* Fe3CuZn4 (space group Im-3m, cubic): PET-OMat-S (machine-learned potential) (remark: not the ground state) E_f 0.1 eV/atom
* Ga2BC2 (space group I4/mmm, tetragonal): MACE-MPA-0 (machine-learned potential) E_f 0.6 eV/atom
* Cd2Si2S3Te3 (space group C2/m, monoclinic): DFT (LDA) E_f -0.2 eV/atom
* Ga4PAs3 (space group I-42m, tetragonal): PBE+D3(BJ) E_f -0.3 eV/atom
* BiS3 (space group R3m): MACE-MPA-0 (machine-learned potential) E_f 0.2 eV/atom
* Mo3Mn3IrPd (space group Pm, monoclinic): DFT (LDA) E_f 0.0 eV/atom
* Li2NiIn (space group F-43m, cubic): DFT-PBE E_f -0.2 eV/atom
* Rb3GaO3 (space group C2/m, monoclinic): DFT-PBEsol E_f -1.6 eV/atom
* In2TaNbP4Br4, freestanding sheet: DFT-PBE E_f -0.4 eV/atom
* GeSSe, freestanding sheet: MS2 E_f -0.2 eV/atom
* Sc3InAl2N6 (space group Cm, monoclinic): r2SCAN+D3(BJ) (remark: doubtful: it includes the strain energy of another functional's geometry) E_f -1.5 eV/atom
* SiGe5N8 (space group Pm, monoclinic): PET-OMat-S (machine-learned potential) E_f -0.3 eV/atom